Calculated properties

crystal; space group; system; method; result
Ge2TeSe4S2; C2; -; rVV10; density of states N(E) averaged over approximately E_F ± 0.2 eV 0.190 states/eV per atom
WPtCu; I4mm; -; HSEsol; "density of states N(E) averaged over approximately E_F ± 0.2 eV 0.303 states/eV per atom; avg. Fermi velocity v_F 6.780 10⁵ m/s"
MoRhCu4; F-43m; -; r2SCAN; "density of states N(E) averaged over approximately E_F ± 0.2 eV 0.784 states/eV per atom; unscreened plasma energy averaged over polarisation directions 3.734 eV; mean ρ_0 × λ over crystal directions 11.03 10⁻¹⁶ Ω m²"
VRe2; I4/mmm; -; r2SCAN; "density of states N(E) averaged over approximately E_F ± 0.2 eV 0.668 states/eV per atom; avg. Fermi velocity v_F 6.161 10⁵ m/s"
Ir4Ru; R-3m, #166; -; PBEsol+SOC; density of states N(E) averaged over approximately E_F ± 0.2 eV 0.928 states/eV per atom
AgNb8; I4/mmm, #139; ε_biax = +1% in the (001) plane; WC; density of states N(E) averaged over approximately E_F ± 0.2 eV 0.998 states/eV per atom
ditantalum silicide; P-3m1, #164; ε_biax = -1% in the (10-10) plane; LDA; "density of states N(E) averaged over approximately E_F ± 0.2 eV 0.431 states/eV per atom; avg. Fermi velocity v_F 5.094 10⁵ m/s"
NbVZrN3; P3m1, #156; using the ZrTiNbN3 cell parameters; PBEsol; density of states N(E) averaged over approximately E_F ± 0.2 eV 0.603 states/eV per atom
AlCaSr; P4/nmm, #129; using the SrCaZn cell parameters; r2SCAN+D3(BJ); density of states N(E) averaged over approximately E_F ± 0.2 eV 0.960 states/eV per atom
Zn3Ba2; Immm, #71; using the Ca2Zn3 cell parameters; r2SCAN+D4; density of states N(E) averaged over approximately E_F ± 0.2 eV 0.480 states/eV per atom
BaCaAg2Sn2; Imm2; -; LDA; density of states N(E) averaged over approximately E_F ± 0.2 eV 0.367 states/eV per atom
TaWCo6; P4/mmm; -; r2SCAN+rVV10; density of states N(E) averaged over approximately E_F ± 0.2 eV 0.826 states/eV per atom
ordered Ta0.5Nb0.5W3; P4/mmm, #123; -; HSE06; "density of states N(E) averaged over approximately E_F ± 0.2 eV 0.300 states/eV per atom; shear modulus (VRH average) 128.7 GPa; modulus of elasticity (Hill average) 337.3 GPa; C11 461.7 GPa; C12 243.6 GPa; C13 187.9 GPa"
SnSbTe3; P2_1/m, #11; -; HSE12+SOC; density of states N(E) averaged over approximately E_F ± 0.2 eV 0.416 states/eV per atom
Sn2ZnCoO6; R3, #146; -; PBEsol; "density of states N(E) averaged over approximately E_F ± 0.2 eV 0.289 states/eV per atom; degree of spin polarisation around E_F -97.33 %; shear modulus (VRH average) 47.41 GPa; modulus of elasticity (Hill average) 130.0 GPa; C11 288.2 GPa; C12 162.2 GPa"
HgP2; I4_122, #98; -; PBEsol; "density of states N(E) averaged over approximately E_F ± 0.2 eV 0.079 states/eV per atom; C11 62.02 GPa; C12 42.43 GPa; C13 44.80 GPa; C33 107.3 GPa; shear modulus (VRH average) 10.84 GPa"
TiRu2Nb; Fm-3m, #225; -; HSE06; "density of states N(E) averaged over approximately E_F ± 0.2 eV 0.469 states/eV per atom; avg. Fermi velocity v_F 4.581 10⁵ m/s"
Sn2CuPd; Fm-3m, #225; -; r2SCAN; "density of states N(E) averaged over approximately E_F ± 0.2 eV 0.467 states/eV per atom; avg. Fermi velocity v_F 9.556 10⁵ m/s"
ZrTiAg; I4mm; -1% uniaxial strain along [100]; LDA; "density of states N(E) averaged over approximately E_F ± 0.2 eV 0.810 states/eV per atom; avg. Fermi velocity v_F 3.013 10⁵ m/s"
ZrPtAl; P63/mmc; -; PBEsol; "density of states N(E) averaged over approximately E_F ± 0.2 eV 0.552 states/eV per atom; shear modulus (VRH average) 55.06 GPa; modulus of elasticity (Hill average) 148.0 GPa; C11 294.5 GPa; C12 130.1 GPa; C13 115.1 GPa"
HfPd6Zn; P4/mmm; +1.5% biaxial strain in the (001) plane, other dimensions held; r2SCAN; "density of states N(E) averaged over approximately E_F ± 0.2 eV 0.743 states/eV per atom; strain energy 7.619 meV per atom; mean biaxial stress (tension positive) 5.144 GPa"
W2ZrTa3; P4/mmm, #123; +1% strain applied along the [001] axis; PBEsol; "density of states N(E) averaged over approximately E_F ± 0.2 eV 0.961 states/eV per atom; strain energy 1.002 meV per atom; uniaxial stress σ (positive in tension) 2.032 GPa"
FePSe; Pmn21; -; r2SCAN+rVV10; "density of states N(E) averaged over approximately E_F ± 0.2 eV 0.143 states/eV per atom; degree of spin polarisation around E_F -17.63 %; largest atomic spin magnetic moment 0.880 Bohr magnetons"
SnInLaY; F-43m, #216; -; LDA (VWN); "density of states N(E) averaged over approximately E_F ± 0.2 eV 0.860 states/eV per atom; avg. Fermi velocity v_F 4.016 10⁵ m/s"
CrPt2Pd; P4/mmm; -; vdW-DF-cx; "density of states N(E) averaged over approximately E_F ± 0.2 eV 1.250 states/eV per atom; avg. Fermi velocity v_F 2.831 10⁵ m/s; degree of spin polarisation around E_F 57.87 %; largest atomic spin magnetic moment 2.655 Bohr magnetons"
Heusler SnPd2Hf; Fm-3m, #225; using the TiPd2Sn cell parameters; TPSS; "density of states N(E) averaged over approximately E_F ± 0.2 eV 0.376 states/eV per atom; avg. Fermi velocity v_F 5.510 10⁵ m/s"
AlAg8; I4/mmm, #139; ε_biax = -1.5% in the (110) plane; PBEsol; "density of states N(E) averaged over approximately E_F ± 0.2 eV 0.278 states/eV per atom; strain energy 2.352 meV per atom; mean biaxial stress (tension positive) -1.453 GPa"
Y5SbP4; Immm; -; HSE12s; density of states N(E) averaged over approximately E_F ± 0.2 eV 0.079 states/eV per atom
Al2PtRhTi2; P-6m2, #187; -; OFR2; density of states N(E) averaged over approximately E_F ± 0.2 eV 0.604 states/eV per atom
GaNbHf2; P4/mmm, #123; -; PBEsol; "density of states N(E) averaged over approximately E_F ± 0.2 eV 0.977 states/eV per atom; avg. Fermi velocity v_F 3.623 10⁵ m/s; shear modulus (VRH average) 47.75 GPa; modulus of elasticity (Hill average) 127.6 GPa; C11 172.0 GPa; C12 133.3 GPa"
Rh3Y2Si; R-3m, #166; -; OFR2; density of states N(E) averaged over approximately E_F ± 0.2 eV 0.514 states/eV per atom
InGa2AlN2As2; Pm; at 6 GPa; HSE06; density of states N(E) averaged over approximately E_F ± 0.2 eV 0.085 states/eV per atom